Computed values

formula, space group, case, functional, result
CrCoAl5, P4/mmm, -, r2SCAN meta-GGA, "Drude plasma frequency 4.71 eV; root-mean-square Fermi velocity 6.10 ×10⁵ m/s; ρ0λ product 13.9 ×10⁻¹⁶ Ω m²; minimum plasma energy ħω_p 4.01 eV; ωp,max 5.02 eV; ρ × λ (best axis) 12.4 ×10⁻¹⁶ Ω m²"
KBe4SbO7, P63mc, Mössbauer hyperfine parameters of 121Sb, r2SCAN meta-GGA, Sb isomer shift relative to InSb 8.59 mm/s; e²qQ for Sb 0.12 mm/s; Sb-site Vzz -0.28 ×10²¹ V/m²; EFG asymmetry parameter η at the Sb site 0.00
EuPdIn4, Cmcm, -, r2SCAN meta-GGA, largest sphere-integrated spin magnetic moment 6.85 μ_B
La12Fe6Sn, Im-3, -, r2SCAN meta-GGA, La-site Vzz -9.59 ×10²¹ V/m²; EFG asymmetry parameter η at the La site 0.68; modulus of the lanthanum nuclear quadrupole coupling e²Qq/h 47.8 MHz; highest pure quadrupole resonance frequency of lanthanum 9.73 MHz; Fe-site Vzz -2.98 ×10²¹ V/m²; EFG asymmetry parameter η at the Fe site 0.61
K2ZnSb(SH)S3, P-1, -, r2SCAN + SOC, "bandgap (r2SCAN, SOC included) 3.11 eV"
La2MnCo2, Immm, -, r2SCAN meta-GGA, Bader volume averaged over La sites 23.1 Å³; Bader volume averaged over Mn sites 17.9 Å³; Bader volume averaged over Co sites 19.5 Å³
Sc6Ge2P3Se, C2/m, -, r2SCAN meta-GGA, position of the reflectivity dip 560 nm; dip reflectivity R_dip 38 %
lithium chromate(V), Pc, -, r2SCAN+U, average net Bader charge per Li atom 0.90 e; average net Bader charge per Cr atom 2.10 e; average net Bader charge per O atom -1.20 e
Ba7SbS5, Cmcm, -, HSE06 hybrid DFT, calculated bandgap 0.00 eV
Sn6Te3Se2S, C2/m, -, HSE06 hybrid DFT, calculated bandgap 0.00 eV
HoCo3B2, P6/mmm, -, r2SCAN meta-GGA, modulus of the boron nuclear quadrupole coupling e²Qq/h 0.233 MHz; highest pure quadrupole resonance frequency of boron 0.117 MHz
Ca3Au3Zn8, Immm, -, r2SCAN meta-GGA, real part of the dielectric function at 633 nm -13; imaginary relative permittivity (2nk) at 633 nm 16